Computed values

C20H20S2 (space group P-1), at 2 GPa
functional: HSE06+D3
remark: doubtful
hole conductivity effective mass (directional harmonic mean): 2.120 m0

KFeAlH$_{6}$ (space group No. 149)
functional: HSE06
remark: doubtful
hole conductivity effective mass (directional harmonic mean): 9.075 m0

Be$_{2}$Zn$_{2}$TeS$_{3}$ (space group No. 8)
functional: LDA+U
remark: doubtful
hole conductivity effective mass (directional harmonic mean): 0.354 m0

PbAg$_{2}$GeO$_{4}$ (space group No. 23), P = 4 GPa
functional: r²SCAN
hole conductivity effective mass (directional harmonic mean): 0.891 m0

Cd7S3Te4 (space group R3m)
functional: r²SCAN
hole conductivity effective mass (directional harmonic mean): 0.258 m0

C4H5NO3 (space group P212121), at 1 GPa
functional: rVV10
remark: doubtful
hole conductivity effective mass (directional harmonic mean): 6.386 m0

HfCl$_{4}$ (space group No. 13), under biaxial strain of -1% in the (001) plane
functional: rev-vdW-DF2
remark: doubtful
hole conductivity effective mass (directional harmonic mean): 1.616 m0

Al4B3P3As4 (space group R3m), +0.75% uniaxial strain along [0001]
functional: PBEsol
remark: doubtful: the gap is so narrow that the bands may be inverted
hole conductivity effective mass (directional harmonic mean): 0.277 m0

Sb$_{4}$S$_{3}$Se$_{3}$, freestanding sheet, biaxial in-plane strain ε = +4%
functional: SCAN
hole conductivity effective mass (directional harmonic mean): 0.467 m0

MgHgSe$_{2}$ (space group No. 160)
functional: revTPSS
hole conductivity effective mass (directional harmonic mean): 0.143 m0

H$_{3}$Se$_{2}$ (space group No. 1), P = 3 GPa
functional: rev-vdW-DF2
hole conductivity effective mass (directional harmonic mean): 0.781 m0

LiCaLuF$_{6}$ (space group No. 143), +0.8% axial strain in the [1$\bar{1}$00] direction
functional: PBEsol
remark: doubtful
hole conductivity effective mass (directional harmonic mean): 9.163 m0